DFT results

[r²SCAN] SiO2/Si(001) interface, Si dangling bond (backed by three Si, a centre of the Pb family) near the interface, 0.9 Å into the Si from interface 1, total charge 0, reaction: Si• + H2 → Si-H + H (remark: one path at one site in one model; the same calculation in HSE06 missed its lab check): reaction energy referenced to isolated reactants, with the products fully separated = 1.17 eV